Simulation summary

Calculations on a neutral I antisite on the Hg site in CdHgAsI in R3m, rhombohedral (28-atom cell, from the pure elements) with WC (remark: doubtful: it includes the strain energy of another functional's geometry) yield a defect formation energy of -0.55 eV.
Calculations on β-yttrium pyrosilicate with DFT (LDA) yield a calculated minimum direct energy gap of 4.609 eV.
With PET-MAD-S 1.6 (machine-learned potential), we obtain for the Al2PAs(11-20) surface in P3m1, trigonal (5.9 Å film) a surface energy of 0.86 J/m^2.
With PET-OMat-S (machine-learned potential), we obtain for the (010) surface of C54 TiGe2 in Fddd (8.5 Å film) a surface energy of 1.26 J/m^2.